{"formula": "Sr3Hg2Sn2", "sg": "Immm", "xc": "LDA (VWN)", "density of states within about 0.4 eV of the Fermi level [states/eV per atom]": 0.505}
{"formula": "Ba2LuWO6", "sg": "Fm-3m", "case": "Sr-for-Lu substitution, 1-in-4 replacement", "xc": "DFT-HSE06", "density of states within about 0.4 eV of the Fermi level [states/eV per atom]": 0.208}
{"formula": "LaAu9Zn3", "sg": "P-1", "case": "neutral native Au interstitial, cell size N_atoms = 26", "xc": "DFT-r2SCAN", "density of states within about 0.4 eV of the Fermi level [states/eV per atom]": 0.319}
{"formula": "Ag4CuIn", "sg": "Cm", "case": "neutral interstitial H atom, cell size N_atoms = 36", "xc": "OFR2", "density of states within about 0.4 eV of the Fermi level [states/eV per atom]": 0.269}
{"formula": "CaMgScIn", "sg": "F-43m", "case": "Cd-for-Mg substitution, 1-in-8 replacement", "xc": "r²SCAN+SOC", "density of states within about 0.4 eV of the Fermi level [states/eV per atom]": 0.594}
{"formula": "NiCuGa4", "sg": "Fmmm", "xc": "DFT-r2SCAN", "density of states within about 0.4 eV of the Fermi level [states/eV per atom]": 0.412}
{"formula": "MgWPt2", "sg": "P4/mmm", "case": "neutral Mg vacancy defect, cell size N_atoms = 32", "xc": "r²SCAN+D3(BJ)+SOC", "density of states within about 0.4 eV of the Fermi level [states/eV per atom]": 0.447}
{"formula": "Si2C", "sg": "P2/m", "xc": "DFT-r2SCAN", "density of states within about 0.4 eV of the Fermi level [states/eV per atom]": 0.104}